Formula	Case	Functional	Remark	O K-edge absorption onset shift relative to the same atom without the defect [eV]	Centre-of-gravity shift of the O K-edge absorption spectrum with respect to the same atom in the defect-free cell [eV]
amorphous multicomponent oxide with In, Ga and Zn cations in a mole ratio of 3:2:1	O atom (of a hydroxyl; neighbours Zn at 2.03 Å (which has 4 O), In at 2.23 Å (5 O), In at 2.24 Å (6 O); H at 0.969 Å; 0.97 Å from the defect) at interstitial H (charge +1; as a hydroxyl; nearest metals Zn at 2.3 Å, In at 2.4 Å, In at 2.6 Å, In at 2.7 Å and In at 3.5 Å)	LAK with a full core hole on r2SCAN geometries	such values missed their lab check; a learned potential made the glass	2.27	0.84